DFT results

With DFT-HSE06, we obtain for a vacancy of Zr in monoclinic ZrO2 (P21/c) (charge -1, spin 1/2, about C1 symmetry, nucleus: O with 1 O at 1.31 Å and 1 Zr at 2.75 Å, part of the defect and with the most spin) (remark: the state is in doubt) a net p spin on the atom (in its PAW sphere) of 0.528 electrons.

With B2GP-PLYP-D3(BJ)//ωB97X-D3(BJ), we obtain for gaseous MoCpMe⁺ (quartet, cation of: (cyclopentadienyl)(methyl)molybdenum) an electronic energy of the doublet relative to the quartet of 0.32 eV.

With HSE06-D3(BJ)//r2SCAN+rVV10, we obtain for the reaction Hf* + 4 F* + HNMe2(g) → Hf vacancy + HfF3(NMe2)(g) + HF(g) at a top Hf atom (originally bonded to 6 F) on HfF4(100) (1.52 nm² cell) (remark: r2SCAN+rVV10 missed its lab check on which materials etch) an overall reaction energy per atom removed of 4.27 eV.

With transition-state theory on ωB97M-V//r2SCAN+rVV10, we obtain for SnCl4 adsorbed on Si(100)-(2×1) with H-Si-Si-H surface dimers (one H per dimer atom) (supercell area 1.18 nm², p_gas = 10 Pa) (remark: not checked against measurements) a log10 of the equilibrium fractional coverage by the intact molecule, ignoring reactions (250 °C) of -8.0.